DFT results

* Pd4Fe in I4/m: DFT-r2SCAN volume 14.5 Å³/atom
* patronite VS4 in C2/c: r2SCAN+rVV10 formation energy -0.66 eV/atom
* Hg2As3P in P2_1, (102) facet: DFT-r2SCAN ionization potential 4.86 eV
* AlInOCl in Pmmn: DFT-r2SCAN density 3.82 g/cm³, energy above competing phases 82 meV/atom, cohesive energy 4.42 eV/atom, states at Fermi level 0.20 per eV per atom
* BiSb3O6 in P2_1: Meep, on r2SCAN+rVV10 with the gap of HSE06 wire-grid extinction ratio at 193 nm 38.3 dB, wire-grid transmittance at 193 nm 26 %
* Zr2Sc3 in Cmcm: r2SCAN+rVV10 spin polarisation of the current, negative for the minority spin -9 %, root-mean-square Fermi velocity 2.09 10⁵ m/s, lowest plasma frequency of any direction 1.89 eV, resistivity times mean free path 17.9 10⁻¹⁶ Ω m², resistivity times mean free path, along the best axis 11.2 10⁻¹⁶ Ω m², resistivity times mean free path, along the worst axis 29.4 10⁻¹⁶ Ω m²
* post-perovskite PtCaO3, temperature: 300: DFT-HSE06 lattice thermal conductivity in its best direction at 300 K by the Boltzmann equation in HSE06 46.45 W/(m K), mean lattice thermal conductivity with one isotope of each element at 300 K by the Boltzmann equation in HSE06 27.09 W/(m K), share of the heat-carrying phonons' scattering that is by four-phonon collisions at 300 K by the Boltzmann equation in HSE06 4.8 %, free path beyond which half of the heat is carried at 300 K by the Boltzmann equation in HSE06 46.2 nm, lattice thermal conductivity along a at 300 K by the Boltzmann equation in HSE06 46.45 W/(m K), lattice thermal conductivity along b at 300 K by the Boltzmann equation in HSE06 11.57 W/(m K)
* Y4NiRh3BiTe3 in R3m: r2SCAN+rVV10 volume 22.5 Å³/atom
* Bi8Sb in P-3m1: r2SCAN+rVV10 bulk modulus 55 GPa
* Bi3MgSrLi5 in R3m, temperature: 600, bands: hse06, carriers: electrons, doping: 19: AMSET without the carriers' screening of phonons (r2SCAN's bands fitted to HSE06's, with spin-orbit coupling) Seebeck coefficient with 10¹⁹ electrons per cm³ at 600 K by AMSET -370 μV/K, peak power factor with electrons at 600 K by AMSET 25.7 μW/(cm K²), peak power factor with electrons at 600 K by AMSET along the best axis 37.3 μW/(cm K²), ratio of the best axis's peak power factor with electrons at 600 K by AMSET to the worst axis's at that doping 14.3, peak figure of merit with electrons at 600 K for an assumed lattice 0.93
* ZnCdSbAs in P2_1/c: phonons at Γ and the response to a field (r2SCAN) static permittivity, as AMSET was given it 28.8, polar phonon's effective energy 13 meV
* RhSm2Ca5 in R-3m: r2SCAN, from the optical spectrum plasma energy of the free electrons 3.04 eV